At the GFN1-xTB (tight binding) level, Sn3Si2Ge5 [R3m] (+1.6% uniaxial strain along [0001]) shows an E_strained − E_unstrained of 1.937 meV per atom and a σ_uniaxial (tensile > 0) of 1.444 GPa. According to PET-OMAD-S (machine-learned potential), Au3Cu4 [Imm2] (+2% biaxial strain in the (001) plane) has an E_strained − E_unstrained of 3.933 meV per atom and a mean in-plane normal stress in the tension-positive convention of 2.283 GPa. According to SevenNet-l3i5+D3(BJ) (machine-learned potential), Pb3Zr2TiO9 [Amm2] (-0.5% biaxial strain in the (001) plane) has an E_strained − E_unstrained of 0.554 meV per atom and a mean in-plane normal stress in the tension-positive convention of -1.262 GPa. According to PET-OMat-S (machine-learned potential), GaNi3Li2 [R-3m] (-1% biaxial strain in the (10-10) plane) has an E_strained − E_unstrained of 1.496 meV per atom and a mean in-plane normal stress in the tension-positive convention of -1.855 GPa. According to PET-MAD-S 1.6 (machine-learned potential), In2ZnSiO6 [R-3] (+3% biaxial strain in the (0001) plane, other dimensions held) has an E_strained − E_unstrained of 26.40 meV per atom and a mean in-plane normal stress in the tension-positive convention of 12.65 GPa. According to GGA-PBE, NbTaP2 [Imm2] (-1.2% biaxial strain in the (010) plane) has an E_strained − E_unstrained of 4.961 meV per atom and a mean in-plane normal stress in the tension-positive convention of -3.868 GPa. According to SevenNet-l3i5 (machine-learned potential), Sr4V3O10 [I4/mmm] (+1% biaxial strain in the (001) plane, other dimensions held) has an E_strained − E_unstrained of 1.800 meV per atom and a mean in-plane normal stress in the tension-positive convention of 2.218 GPa. At the r2SCAN+D3(BJ) level, cubic diamond (C) (-0.5% uniaxial strain along [110]) shows an E_strained − E_unstrained of 0.532 meV per atom and a σ_uniaxial (tensile > 0) of -6.111 GPa. At the PBE+D3(BJ) level, In4S3Se3 [P2/m] (-3% biaxial strain in the (001) plane) shows an E_strained − E_unstrained of 17.75 meV per atom and a mean in-plane normal stress in the tension-positive convention of -4.094 GPa. At the PET-OMat-S (machine-learned potential) level, Ni8CoFe2Mn [Pmm2] (+2.4% uniaxial strain along [010], other dimensions held) shows an E_strained − E_unstrained of 5.017 meV per atom and a σ_uniaxial (tensile > 0) of 5.952 GPa. At the SevenNet-0 (machine-learned potential) level, ScY3Si6N8O6 [Cm] (+0.5% uniaxial strain along [100]) shows an E_strained − E_unstrained of 0.221 meV per atom and a σ_uniaxial (tensile > 0) of 1.196 GPa. According to PET-OMAD-S+D3(BJ) (machine-learned potential), ZrI4 [P2/c] (+2.4% uniaxial strain along [100], other dimensions held) has an E_strained − E_unstrained of 1.904 meV per atom and a σ_uniaxial (tensile > 0) of 0.684 GPa. At the GGA-PBE level, Sn2Pb3Se2Te3 [I4mm] (+1.5% uniaxial strain along [110]) shows an E_strained − E_unstrained of 2.209 meV per atom and a σ_uniaxial (tensile > 0) of 1.421 GPa. According to PET-OMat-S (machine-learned potential), Au2LiNaGe2 [Imm2] (+1.6% biaxial strain in the (100) plane) has an E_strained − E_unstrained of 2.023 meV per atom and a mean in-plane normal stress in the tension-positive convention of 0.819 GPa. At the GGA-PBEsol level, HfTiO4 [P-421m] (+2.4% biaxial strain in the (001) plane, other dimensions held) (remark: doubtful) shows an E_strained − E_unstrained of 17.04 meV per atom. At the SevenNet-l3i5+D3(BJ) (machine-learned potential) level, rhombohedral perovskite AlLaO3 (+1% uniaxial strain along [0001]) shows an E_strained − E_unstrained of 1.143 meV per atom and a σ_uniaxial (tensile > 0) of 3.351 GPa. According to PET-MAD-S 1.6 (machine-learned potential), NbTi5 [Pmmm] (+1.2% biaxial strain in the (010) plane) has an E_strained − E_unstrained of 1.704 meV per atom and a mean in-plane normal stress in the tension-positive convention of 1.383 GPa. According to rev-vdW-DF2, Ge2SSe [P21/m] (-1.5% uniaxial strain along [010]) has an E_strained − E_unstrained of 0.874 meV per atom and a σ_uniaxial (tensile > 0) of -0.911 GPa. According to CHGNet 0.3.0+D3(BJ) (machine-learned potential), AlInP2 [P-4m2] (+0.5% biaxial strain in the (001) plane) has an E_strained − E_unstrained of 0.186 meV per atom and a mean in-plane normal stress in the tension-positive convention of 0.229 GPa. At the MACE-MPA-0 (machine-learned potential) level, FeMoPBi [P3m1] (+3.38% shear strain between [0001] and [1-100]) shows an E_strained − E_unstrained of 1.714 meV per atom and a shear stress τ of 0.861 GPa. According to GGA-PBEsol, W2MoO9 [Cmmm] (+0.75% uniaxial strain along [001]) has an E_strained − E_unstrained of 1.324 meV per atom and a σ_uniaxial (tensile > 0) of 4.103 GPa. At the GGA-PBEsol level, ZrO2 [P42/nmc] (-1.5% uniaxial strain along [001]) shows an E_strained − E_unstrained of 2.637 meV per atom and a σ_uniaxial (tensile > 0) of -4.851 GPa. According to HSE, ZnCdSeTe [P3m1] (+1.5% biaxial strain in the (10-10) plane) (remark: doubtful: it includes the strain energy of another functional's geometry) has an E_strained − E_unstrained of 5.950 meV per atom. According to GGA-PBE, SnRb2F6 [P-3] (+5.4% shear strain between [0001] and [1-100]) has an E_strained − E_unstrained of 1.132 meV per atom and a shear stress τ of 0.361 GPa.